DFT results

tetragonal Al2PAs [P-4m2]
functional: LDA
remark: doubtful
conduction-band effective mass: 0.32 m_e

CdHgS2 [P3m1], +1.5% biaxial strain in the (0001) plane
functional: PET-OMAD-S (machine-learned potential)
lowest zone-centre optic mode frequency (negative when imaginary): 28.60 1/cm

orthorhombic KLaZr2O6 [Pmm2]
functional: MACE-MPA-0 (machine-learned potential)
bulk modulus: 131 GPa

trigonal BiNb2SbS4 [P-3m1], +0.5% biaxial strain in the (0001) plane
functional: PBE
V/N: 22 A^3/atom